According to r²SCAN+rVV10, CaHgSiS4 (Ama2) has a calculated E_gap of 2.0 eV.

At the r2SCAN level, Ti4Be5Si3 (Pm) shows a calculated E_gap of 0.0 eV.

At the HSE06+D3 level, MgSi(BO3)2 (R-3) shows a calculated E_gap of 7.9 eV.

According to HSE06, Cu3OF4 (C2/c) has a calculated E_gap of 3.7 eV.